Computed values

Q: What does ωB97M-V//r²SCAN+rVV10 give for a full inhibitor layer of (dimethylamino)trimethylsilane (bound by SiMe3(NMe2) + H* → SiC3H9* + C2H7N) on hydroxylated rutile SnO2(110), with 4.7 terminal OH and 4.7 bridging OH per nm² (2.3 molecules per nm² in a 1.29 nm² surface cell) (remark: r2SCAN+rVV10 missed its lab check on layers' densities and losses; this layer may not form)?
A: The average energy change of the reaction per molecule is -0.90 eV and the reaction energy for reinstating the most weakly bound molecule in the layer is -0.97 eV.

Q: What does r2SCAN give for a Ga atom (bonded to 5 O; 3.56 Å from the defect) at interstitial H (charge -1; as H on metal; nearest metals Ga at 1.6 Å, Zn at 2.1 Å, Zn at 3.0 Å, In at 3.2 Å and Zn at 3.3 Å) in a-In–Ga–Zn–O with cation ratio In:Ga:Zn = 1:1:2 (remark: not checked against measurements; a learned potential made the glass; usually not the lowest form at this charge; includes a lasting rearrangement of the glass; without the cell's charged background, about 0.2 eV higher per unit of positive charge; with the core hole its sign may differ)?
A: The Ga 1s binding energy shift in the initial-state approximation, relative to the Ga mean in the pristine film is 0.04 eV and the Ga 1s binding energy shift without final-state effects, relative to the same atom in the absence of the defect is 0.25 eV.

Q: What does r²SCAN on PBEsol geometries give for interstitial C at the 1/2⟨110⟩ 60° dislocation in Rh (Fm3̄m, cubic) (b = 1/2⟨110⟩, line direction ⟨110⟩, slip plane (111), defect spacing of 8.0 Å along the line) (remark: this method missed its lab check in other metals)?
A: The dislocation binding energy Eb (Eb > 0 means attraction) is 0.72 eV.

Q: What does r²SCAN+rVV10//rev-vdW-DF2 give for the reaction Ru(PhEt)(chd)* → Ru(cyclo[CH2CHCHCHCHCH])(PhEt)* + H* on Ru(0001) precovered with 5.0 H per nm² (1.59 nm² cell, PhEt: ethylbenzene, chd: 1,3-cyclohexadiene) (remark: the same calculation in rev-vdW-DF2 missed its lab check on clean surfaces' barriers; the search may have missed a lower arrangement of the layer; any barrier to entering the layer is left out)?
A: The ETS relative to the gas-phase reactant is -0.97 eV.

Task: estimate the scalar-relativistic MP2 result for a free pair of neutral strontium and antimony atoms (lowest electronic state found, relative to the separated-atom limit) (remark: not checked against measurements; less sure, as one determinant describes the pair poorly).
Answer: interaction energy at a separation of 2.8 Å -0.219 eV

Task: estimate the r²SCAN+rVV10 result for lithium and gallium co-doped zinc blende ZnO, 4.17 at.% Li and 4.17 at.% Ga on the cation sublattice (zero stress, one Zn₄₄Li₂Ga₂O₄₈ special quasirandom structure (SQS)) (remark: not checked against measurements).
Answer: a lattice parameter 4.530 Å

Q: What does r2SCAN give for an O atom (bonded to 1 Ga and 2 Zn; 2.60 Å from the defect) at an O vacancy holding two H (charge +2; as one H on metal and a hydroxyl; the missing O was bonded to 4 Zn; nearest metals Zn at 2.1 Å, Zn at 2.2 Å, Zn at 2.3 Å, Zn at 2.8 Å and Zn at 3.7 Å) in amorphous ternary oxide containing gallium and zinc in a mole ratio of 1 to 5 (remark: not checked against measurements; a learned potential made the glass; without the cell's charged background, about 0.2 eV higher per unit of positive charge; with the core hole its sign may differ)?
A: The O 1s binding energy shift in the initial-state approximation, relative to the O mean in the pristine film is 0.11 eV and the O 1s binding energy shift without final-state effects, relative to the same atom in the absence of the defect is 0.27 eV.

Q: What does r²SCAN+rVV10 on rescaled PBEsol geometries give for the step along [001] on the (110) surface of Cu (Fm3̄m, cubic) (non-reconstructed, one atomic layer in height) (remark: not checked against measurements; not resolved from the numerical error)?
A: The step interaction parameter A (E_int/L = A/w² for step length L and terrace width w) is 29 meV Å.

Task: estimate the CCSD(T)//PBE0-D3(BJ) result for the gas-phase reaction Al(tBu)3 + NH3 → Al(tBu)2(NH2) + isobutane (remark: not checked against measurements).
Answer: reaction enthalpy at 298 K -130.7 kJ mol⁻¹

Task: estimate the r²SCAN+rVV10 result for the band of the twist of SiH2 bonded to two Si (mixed with the rock of SiH3 bonded to Si; one mode per cell) at the reacting site after the step Si2H6(g) → Si2H5* + H* (at two bonded surface atoms (bare Si and bare Si)) on otherwise hydrogen-covered silicon (110) face (cell area 1.3 nm²) (remark: the product may have lower forms).
Answer: band position (harmonic approximation) 705 cm-1 and harmonic vibrational frequency upon H-to-D isotopic substitution 514 cm-1

Task: estimate the HSE06 on r²SCAN geometries result for an O atom (bonded to 1 Ga and 2 Zn; 3.09 Å from the defect) at interstitial H (charge -1; as H on metal; nearest metals Zn at 1.6 Å, In at 1.9 Å, In at 3.0 Å, Zn at 3.3 Å and Zn at 3.3 Å) in a-In–Ga–Zn–O with cation ratio In:Ga:Zn = 2:2:1 (remark: such values missed their lab check; a learned potential made the glass; usually not the lowest form at this charge; includes a lasting rearrangement of the glass).
Answer: ¹⁷O quadrupole coupling C_Q (eQV_zz/h) 3.89 MHz

Task: estimate the r2SCAN result for (Mg, Nb)-codoped w-GaN with Mg on 25% and Nb on 12.5% of cation sites (zero external stress, single Ga₃₀Mg₁₂Nb₆N₄₈ SQS cell, concerted ferroelectric switching via layered hexagonal geometry) (remark: the same calculation in r2SCAN+rVV10 missed its lab check; real films switch at far lower fields).
Answer: intrinsic coercive field from max. dE/dP along the path, forward switching 23.3 MV/cm and intrinsic coercive field from the maximum slope of the switching path, backward 22.6 MV/cm

Q: What does scalar-relativistic r²SCAN give for a free pair of neutral carbon and iron atoms (lowest electronic state found, interaction energy divided by the bare nuclear Coulomb repulsion) (remark: not checked against measurements)?
A: The screening function of the repulsive pair potential at 0.8 Å is 0.0176, the screening function of the repulsive pair potential at 0.9 Å is 0.0102, the screening function of the repulsive pair potential at 1 Å is 0.00540, the screening function of the repulsive pair potential at 1.1 Å is 0.00218, the screening function of the repulsive pair potential at 1.2 Å is -7.25e-06 and the screening function of the repulsive pair potential at 1.3 Å is -0.00145.

Q: What does r²SCAN+rVV10 give for the reaction Mo(PhEt)2 → C16H19Mo* + H* (by C-H scission, on the surface's metal atoms; Mo(PhEt)2 = bis(ethylbenzene)molybdenum) at a full inhibitor layer of trimethoxy(propyl)silane (bound by Si(nPr)(OMe)3 → SiC5H13O2* + CH3O*; 1.7 per nm²), less one molecule per cell, on clean TiN(100) (1.78 nm² supercell) (remark: an unconfirmed saddle; its electronic state is in doubt)?
A: The net Bader charge of the reacting Ti atom at the TS is 1.91 e, the net Bader charge of the reacting C atom at the TS is -0.27 e and the net Bader charge of the reacting H atom at the TS is -0.14 e.

Q: What does r²SCAN ΔSCF on r²SCAN+rVV10 geometries give for an F atom (in C4F4; bonded to C; F-C 1.31 Å; one of 2 alike) of reacted hexafluorobutadiene (split into 2 × F (on Al) and C4F4 (on Al and Ni)) on clean NiAl(110) (surface coverage 1.08 nm⁻²) (remark: not checked against measurements; other products may be lower)?
A: The ΔEB(F 1s) vs. C₄F₆(g) (F bound to C, 1.31 Å from its heavy neighbor) after adding the work function Φ of the adsorbate-free surface is -2.53 eV, the initial-state part of the F 1s shift (relative to F bonded to C in gaseous C4F6, 1.31 Å from its heavy neighbour, after adding the adsorbate-free surface's work function) is -0.16 eV and the final-state (screening) part of the F 1s shift (relative to F bonded to C in gaseous C4F6, 1.31 Å from its heavy neighbour, after adding the adsorbate-free surface's work function) is -2.37 eV.

Q: What does DD-PBE0 give for a-Ga-Zn-O (Ga:Zn = 2:1) containing an H_i defect (realization no. 4 of the 168-atom cell) (remark: a learned potential made the glass; not checked against measurements)?
A: The E_CBM − ε(+1/-1) for the lowest-energy site at each q (hydride only at q = -1) is 0.25 eV and the energy separation EC − ET for the +1/-1 transition between the lowest-energy sites of the two charge states is 0.26 eV.

Q: What does RPBE//rev-vdW-DF2 give for HCOO overlayer on Pt(111) (surface cell area 1.29 nm²) (remark: at best metastable in rev-vdW-DF2; a forced packing, past saturation)?
A: The ΔEf per adsorbate at θ = 10.9 nm⁻² (ref. H₂O(g), CH₄(g), H₂(g)) is 3.81 eV.

Q: What does HISS give for iridium at the silicon position (Ir_Si) in alpha-quartz SiO₂ (total spin moment of 1 μB in the +2 charge state and 0 μB in the +1 charge state) (remark: the carrier changes its orbital on the way; such barriers missed their lab check, and real ones can be far lower)?
A: The classical hole-capture energy barrier from the crossing of the configuration-coordinate curves, initial charge +1 is 0.14 eV and the Marcus-theory energy barrier to hole capture, initial charge +1 is 0.12 eV.

Q: What does LDA give for SrTiO₃ (perovskite, 4 f.u. cell, 1 Zr in place of Ti) (epitaxial (001) film, 0% in-plane biaxial strain, P1 symmetry, axes apc ≤ bpc) (remark: the same calculation in PBEsol on the r2SCAN+rVV10 structure missed its lab check; for one orientation of the dopants; its symmetry isn't settled)?
A: The high-frequency dielectric constant along a is 5.64, the ion-clamped dielectric constant along b is 5.67 and the high-frequency dielectric constant along c is 5.58.

Task: estimate the binary-encounter-Bethe (BEB) theory on Hartree-Fock orbitals with an ωB97M-V threshold result for gaseous Et2O (name: diethyl ether) (remark: not checked against measurements).
Answer: electron energy at the peak of the ionisation cross section 80 eV

Q: What does LDA give for t-Hf₀.₅Zr₀.₅O₂:B (P42/nmc) with 12.5% B on the cation sublattice and 3.12% charge-compensating V_O on the O sublattice (zero stress, one Hf₁₄Zr₁₄B₄O₆₂ special quasirandom structure (SQS)) (remark: not checked against measurements; the tetragonal cell is distorted, and is tetragonal only on average)?
A: The shortest lattice parameter of the pseudocubic cell is 4.915 Å, the intermediate-length cell edge in the pseudocubic setting is 4.958 Å and the longest pseudocubic lattice constant is 5.175 Å.

Q: What does r2SCAN give for CoSi2 (Fm-3m) (fluorite-type structure, in biaxial tension in (110), equal strains in the plane, free along its normal)?
A: The volume strain εV at 0.8% in-plane biaxial strain is 0.9 %, the volume strain εV at 2% in-plane biaxial strain is 2.1 % and the volume strain εV at 4% in-plane biaxial strain is 3.6 %.

Task: estimate the r2SCAN result for an O atom (bonded to 1 In, 2 Ga and 1 Zn; 3.40 Å from the defect) at an O vacancy holding one H (charge +1; as H on metal; the missing O was bonded to 2 In, 1 Ga and 1 Zn; nearest metals Zn at 1.9 Å, In at 2.2 Å, Ga at 2.4 Å, In at 2.6 Å and Zn at 3.1 Å) in a-In–Ga–Zn–O with cation ratio In:Ga:Zn = 2:1:2 (remark: such values missed their lab check; a learned potential made the glass).
Answer: ¹⁷O quadrupole coupling C_Q (eQV_zz/h) -3.36 MHz and EFG asymmetry parameter η 0.43

Task: estimate the HSE06-D3//r²SCAN+rVV10 result for SiHMe3 adsorbed on bare Ge(100), with buckled dimers (p(2×2)) (molecularly adsorbed at 0.78 per nm²) (remark: the same calculation in r2SCAN+rVV10 missed its lab check).
Answer: E_ads (negative for stable adsorption) -0.88 eV

Q: What does r2SCAN give for a Zn atom (bonded to 5 O; 3.50 Å from the defect) at an O vacancy holding one H (charge +1; as H on metal; the missing O was bonded to 2 In, 1 Ga and 1 Zn; nearest metals Ga at 1.8 Å, In at 2.2 Å, In at 2.6 Å, Zn at 3.6 Å and Zn at 3.7 Å) in amorphous InGaZnO4 of low density (5.53 g/cm³) (remark: such values missed their lab check; a learned potential made the glass; includes a lasting rearrangement of the glass; the sign means little, as η is near 1)?
A: The nuclear quadrupole coupling constant C_Q of ⁶⁷Zn is -18.3 MHz and the EFG asymmetry parameter η is 0.93.

Q: What does RPBE give for IrAl (CsCl prototype), Σ3 (112)[11̄0] symmetric tilt grain boundary, Ti on Al site (solute concentration at the boundary of 1 atom/0.88 nm²) (remark: not checked against measurements)?
A: The ΔW_sep per solute atom (Rice-Wang), as-cleaved solute site, negative for embrittlement is 0.35 eV.

Q: What does r²SCAN+rVV10 give for t-Hf₀.₅Zr₀.₅O₂:Y (P42/nmc) with 6.25% Y on the cation sublattice and 1.56% charge-compensating V_O on the O sublattice (film constrained in plane to the (111) net of the polar phase, biaxially strained by +3%, own lowest-energy orientation, alloy modeled by one Hf₁₅Zr₁₅Y₂O₆₃ SQS) (remark: not checked against measurements; the tetragonal cell is distorted, and is tetragonal only on average)?
A: The calculated band-gap energy (counting any defect levels) is 4.46 eV.

Q: What does LDA give for (Zn, V)-codoped w-AlN with Zn on 4.17% and V on 2.08% of cation sites (fully relaxed, single Al₄₅Zn₂VN₄₈ SQS, single domain) (remark: not checked against measurements)?
A: The e33 is 1.65 C/m², the e31 is -0.65 C/m², the e15 is -0.34 C/m² and the piezoelectric modulus e31,f of a laterally clamped film is -1.18 C/m².

Task: estimate the HSE06 result for the oxygen-aluminum pair (Oᵢ–Al_Si) in β-Si₃N₄ (lowest-energy structure taken separately for each charge) (remark: the supercell may bias an open shell's anisotropy; not checked against measurements).
Answer: change in defect formation energy at -1.5% volumetric strain under hydrostatic deformation, charge state 0 167 meV, change in defect formation energy at +1.5% volumetric strain under hydrostatic deformation, charge state 0 -167 meV, change in defect formation energy at -2% biaxial strain in the (001) plane for charge state 0 297 meV, change in defect formation energy at +2% biaxial strain in the (001) plane for charge state 0 -310 meV, change in defect formation energy at -1% strain under uniaxial stress along [100] for charge state 0, most favorable orientation 36 meV and change in defect formation energy at +1% strain under uniaxial stress along [100] for charge state 0, most favorable orientation -47 meV

Task: estimate the PBEsol on r²SCAN+rVV10 geometries result for lanthanum substituted for hafnium at the head-to-tail 90° domain wall on the (011) plane of Hf₀.₅Zr₀.₅O₂ (space group Pca2_1) (a twin that exchanges b and c, by the operation (a,c,b), cations ordered in planes that alternate along a, charge -1, defect at (0, 0, 0) of the non-polar parent's cell, one defect per 75 Å² of wall) (remark: not checked against measurements; the periodic cell distorts the wall's potential step; the wall slides freely from some places; uncorrected for its images' field, which can attract the wall).
Answer: defect–domain-wall binding energy (positive = attractive) 0.169 eV

Q: What does r²SCAN+rVV10 give for rock salt ZnO with Li on 4.17% of the cation sites and In on 4.17% of the cation sites (stress-free, one quasi-random Zn44Li2In2O48 cell) (remark: this method missed its lab check)?
A: The energy relative to the wurtzite phase is 116.4 meV per formula unit.

Task: estimate the harmonic transition-state theory on rev-vdW-DF2 result for the dissociation of adsorbed cyclo[CH(SiCl)CHCHCHCH] into adsorbed Cp and SiCl on the Si-terminated (112) surface of tetragonal MoSi₂ (remark: this method missed its lab check on barriers; the surface itself rearranges; a lower minimum than the products' lies just after the saddle).
Answer: log10(k_rev/s⁻¹) at 300 °C, per site at unit coverages 9.4